crystal & symmetry & case & method & E_vac − E_VBM (DD-RSH-CAM) [eV] & electron affinity χ calculated with DD-RSH-CAM [eV] \\
\hline
ZnBeSi2N4 & Pc & (010) surface, atoms: as cut & DD-RSH-CAM, as a correction to r2SCAN+rVV10 & 7.42 & 0.56 \\